Simulation summary

Formula; Case; Functional; Remark; Result
CoSi2(111) without adsorbates, its outer trilayer consisting of one Co plane between two Si planes; "surface Si atom (bonded to 3 Co and 2 Si, and to O of the adsorbate; level with the adsorbate-free surface's top heavy atom) beside intact adsorbed COS, surface coverage 0.91 nm⁻²"; r2SCAN ΔSCF on r2SCAN+rVV10 geometries; "its lab check passed, but had no case like this; at best metastable, as a reacted form is lower"; "core-level Si 2p3/2 binding energy (from the Fermi level, calibrated to one measured line) 99.76 eV; core-level Si 2p3/2 binding-energy shift (relative to the substrate's own line) 0.37 eV; initial-state part of the Si 2p3/2 shift (relative to the substrate's own line) 0.34 eV; final-state (screening) part of the Si 2p3/2 shift (relative to the substrate's own line) 0.03 eV"
bare Si(100), with buckled dimers (p(2×2)); "surface Si atom (bonded to 3 Si, and to Br of the adsorbate; 0.2 Å below the adsorbate-free surface's top heavy atom) beside reacted TiBr4 (split into Br3Ti (on Si) and Br (on Si)), coverage 0.85 per nm²"; PBEsol ΔSCF on r2SCAN+rVV10 geometries; "its lab check passed, but had no case like this; other products may be lower"; "core-level Si 2p3/2 binding energy (from the vacuum level of the adsorbate-free surface, calibrated to one measured line) 104.85 eV; core-level Si 2p3/2 binding-energy shift (relative to the substrate's own line) 0.51 eV"
a-Si3N4 surface at coverages of 4.3 nm⁻² for NH2 and 4.3 nm⁻² for NH; "surface Si atom (bonded to 3 N, and to C of the adsorbate; 1.8 Å below the adsorbate-free surface's top heavy atom) beside reacted 3-hexyne (inserted into a surface Si-N bond), surface coverage 0.86 nm⁻²"; HSE06 ΔSCF on r2SCAN+rVV10 geometries; "its lab check passed, but had no case like this; one small patch, and a learned potential made the glass; the surface is metastable, as it has a lower form; other products may be lower"; "core-level Si 2p3/2 binding energy (from the vacuum level of the adsorbate-free surface, calibrated to one measured line) 104.89 eV; core-level Si 2p3/2 binding-energy shift (relative to the substrate's own line) -0.38 eV"
dried amorphous SiO2, with strained, exposed Si and 1.4 free OH per nm²; "surface Si atom (bonded to 4 O, and to N of the adsorbate; 1.5 Å below the adsorbate-free surface's top heavy atom) beside intact adsorbed 1,2,4-triazole, coverage 0.69 per nm²"; r2SCAN ΔSCF on r2SCAN+rVV10 geometries; "its lab check passed, but had no case like this; one small patch, and a learned potential made the glass; the surface is metastable, as it has a lower form"; "core-level Si 2p3/2 binding energy (from the vacuum level of the adsorbate-free surface, calibrated to one measured line) 109.28 eV; core-level Si 2p3/2 binding-energy shift (relative to the substrate's own line) 0.47 eV; initial-state part of the Si 2p3/2 shift (relative to the substrate's own line) 0.73 eV; final-state (screening) part of the Si 2p3/2 shift (relative to the substrate's own line) -0.26 eV"
pristine W(110); "Si atom (in C6H15O3Si; bonded to 3 O, and to W of the surface) of reacted Si(OEt)4 (split into C6H15O3Si (on W) and C2H5O (on W)), surface coverage 0.88 nm⁻²"; r2SCAN ΔSCF on r2SCAN+rVV10 geometries; "its lab check passed, but had no case like this; other products may be lower"; core-level Si 2p3/2 binding energy (from the Fermi level, calibrated to one measured line) 101.07 eV
clean (110) surface of RuAl; "Si atom (in C2H6FSi; bonded to F and 2 C, and to Ru of the surface) of reacted SiMe3F (split into C2H6FSi (on Ru) and CH3 (on Ru)), surface coverage 1.00 nm⁻²"; RPBE ΔSCF on r2SCAN+rVV10 geometries; "its lab check passed, but had no case like this; other products may be lower"; core-level Si 2p3/2 binding energy (from the Fermi level, calibrated to one measured line) 100.28 eV
amorphous InGaZnO4 with 6.9 OH groups/nm²; Si atom (bonded to 4 F, and to O of the surface) of intact adsorbed SiF4, surface coverage 0.86 nm⁻²; PBEsol ΔSCF on r2SCAN+rVV10 geometries; "its lab check passed, but had no case like this; one small patch, and a learned potential made the glass; the surface is metastable, as it has a lower form; a bond of the surface opens"; core-level Si 2p3/2 binding energy (from the vacuum level of the adsorbate-free surface, calibrated to one measured line) 108.26 eV
bare, unpassivated (0001) surface of the α polymorph of Al2O3; Si atom (bonded to 3 O of the surface) of reacted SiH2 (split into Si (on O) and 2 × H (on Al)), surface coverage 0.73 nm⁻²; PBEsol ΔSCF on r2SCAN+rVV10 geometries; "its lab check passed, but had no case like this; other products may be lower"; core-level Si 2p3/2 binding energy (from the vacuum level of the adsorbate-free surface, calibrated to one measured line) 106.36 eV